DFT results

[Boltzmann equation in r2SCAN+U, with Pt's mass set to 47.9] Pt₂TiO₆ in #136, temperature: 300, mass of: Pt, mass: 47.9: share of the lattice thermal conductivity that is tunnelling between modes at 300 K by the Boltzmann equation in r2SCAN+U, with one element's mass changed = 1.59 %, share of the heat-carrying phonons' scattering that is by four-phonon collisions at 300 K by the Boltzmann equation in r2SCAN+U, with one element's mass changed = 6.2 %, free path beyond which half of the heat is carried at 300 K by the Boltzmann equation in r2SCAN+U, with one element's mass changed = 69.5 nm, lattice thermal conductivity along a at 300 K by the Boltzmann equation in r2SCAN+U, with one element's mass changed = 29.76 W/(m K), lattice thermal conductivity along b at 300 K by the Boltzmann equation in r2SCAN+U, with one element's mass changed = 29.76 W/(m K), lattice thermal conductivity along c at 300 K by the Boltzmann equation in r2SCAN+U, with one element's mass changed = 38.25 W/(m K)
[Boltzmann equation in r2SCAN+U, with Lu's mass set to 45] LuCuO₂ in #194, temperature: 300, mass of: Lu, mass: 45.0: share of the lattice thermal conductivity that is tunnelling between modes at 300 K by the Boltzmann equation in r2SCAN+U, with one element's mass changed = 0.79 %, share of the heat-carrying phonons' scattering that is by four-phonon collisions at 300 K by the Boltzmann equation in r2SCAN+U, with one element's mass changed = 10.0 %, free path beyond which half of the heat is carried at 300 K by the Boltzmann equation in r2SCAN+U, with one element's mass changed = 94.6 nm, lattice thermal conductivity along a at 300 K by the Boltzmann equation in r2SCAN+U, with one element's mass changed = 22.07 W/(m K), lattice thermal conductivity along b at 300 K by the Boltzmann equation in r2SCAN+U, with one element's mass changed = 22.07 W/(m K), lattice thermal conductivity along c at 300 K by the Boltzmann equation in r2SCAN+U, with one element's mass changed = 33.58 W/(m K)
[Boltzmann equation in r2SCAN+U, with Be's mass set to 30] BeCo₂O₄ in #227, temperature: 300, mass of: Be, mass: 30.0: share of the lattice thermal conductivity that is tunnelling between modes at 300 K by the Boltzmann equation in r2SCAN+U, with one element's mass changed = 0.87 %, share of the heat-carrying phonons' scattering that is by four-phonon collisions at 300 K by the Boltzmann equation in r2SCAN+U, with one element's mass changed = 2.5 %, free path beyond which half of the heat is carried at 300 K by the Boltzmann equation in r2SCAN+U, with one element's mass changed = 145.5 nm, lattice thermal conductivity along a at 300 K by the Boltzmann equation in r2SCAN+U, with one element's mass changed = 69.04 W/(m K), lattice thermal conductivity along b at 300 K by the Boltzmann equation in r2SCAN+U, with one element's mass changed = 69.04 W/(m K), lattice thermal conductivity along c at 300 K by the Boltzmann equation in r2SCAN+U, with one element's mass changed = 69.04 W/(m K)
[Boltzmann equation in r2SCAN+U, with Ti's mass set to 183.8] TiW₃O₈ in #6, temperature: 300, grain: 50, mass of: Ti, mass: 183.8: share of the lattice thermal conductivity that is tunnelling between modes at 300 K by the Boltzmann equation in r2SCAN+U, with one element's mass changed = 5.60 %, share of the heat-carrying phonons' scattering that is by four-phonon collisions at 300 K by the Boltzmann equation in r2SCAN+U, with one element's mass changed = 6.2 %, free path beyond which half of the heat is carried at 300 K by the Boltzmann equation in r2SCAN+U, with one element's mass changed = 115.1 nm, lattice thermal conductivity along a at 300 K by the Boltzmann equation in r2SCAN+U, with one element's mass changed = 6.77 W/(m K), lattice thermal conductivity along b at 300 K by the Boltzmann equation in r2SCAN+U, with one element's mass changed = 7.35 W/(m K), lattice thermal conductivity along c at 300 K by the Boltzmann equation in r2SCAN+U, with one element's mass changed = 6.01 W/(m K)